Mo₄Sm₂CaO₁₆ (space group No. 15)
functional: HSE06
remark: 4f levels left out
theoretical minimum direct energy gap: 4.95 eV
theoretical band gap including spin-orbit coupling: 4.94 eV

AgSbSeO₂F₆ (space group No. 14)
functional: HSE06
theoretical energy band gap: 3.09 eV

LiPd7 (space group Fm-3m), (111) surface
functional: RPA, on RPBE's structures
ΔE_H* (RPA): -0.63 eV

Mo₇La₇O₃₀ (space group No. 148)
functional: r²SCAN+rVV10
K0: 124 GPa

ZnTl₂Te₂ (space group No. 72)
functional: G0W0 from r²SCAN (with r²SCAN's spin-orbit coupling added)
theoretical lowest direct G₀W₀ quasiparticle gap including SOC: 1.52 eV
theoretical G0W0+SOC direct–fundamental gap difference: 0.46 eV

AlLaSr (space group No. 194), (0001) facet
functional: r²SCAN
surface energy γ: 0.71 J m-2

NiFeS4 (space group P21/c)
functional: r²SCAN
formation energy from the elements: -0.46 eV/atom

CaNiVO₉P₂ (space group No. 62), S at an interstitial site
functional: r²SCAN+U
remark: with one O atom pushed out of its site
binding energy of a single interstitial S atom: -3.00 eV
volume change on inserting one S atom: 25.2 Å^3

TlMg₈ (space group No. 139), (110) facet
functional: r²SCAN
surface energy γ: 0.74 J m-2

Ga₃CuHf₂ (space group No. 8), (010) facet
functional: r²SCAN
surface energy γ: 1.73 J m-2

LiMgF3 (space group R3c)
functional: r²SCAN
ρ: 2.97 g/cm^3
energy above the convex hull of competing phases: 13 meV/atom
crystal binding energy relative to isolated atoms: 4.74 eV/atom

ordered SnSe₀.₀₆₂₅S₁.₉₃₇₅ (space group No. 160)
functional: r²SCANh
formation energy from the elements: -0.48 eV/atom